Computed values

## Ru3B in P6_322, (10-12) facet
r2SCAN results
remark: perhaps lowered by a distortion
surface energy: 1.98 J m-2

## AlCoMn2 in F-43m, (110) facet
r2SCAN results
surface energy: 2.11 J m-2

## WTa3 in Pm-3n, (210) facet
r2SCAN results
surface energy: 2.77 J m-2

## TaBiCl8 in C2/c, (010) facet
r2SCAN+rVV10 results
surface energy: 0.08 J m-2

## Hg2CuPtPd2 in P3m1, (10-11) facet
r2SCAN results
surface energy: 1.08 J m-2

## LiBC2O6 in C2, (100) facet
r2SCAN results
surface energy: 0.66 J m-2

## MoNbBaKO6 in Fddd, (111) facet
r2SCAN results
surface energy: 1.27 J m-2

## Cr4FeCuS8 in F-43m, (311) facet
r2SCAN results
surface energy: 0.85 J m-2